DFT results

According to r²SCAN+SOC, a neutral C vacancy (VC) in AuNb$_{4}$SiC$_{2}$ (P$\bar{6}$m2, no. 187) (32-atom host supercell, chemical potentials taken from the elemental phases) has a formation enthalpy of 2.56 eV.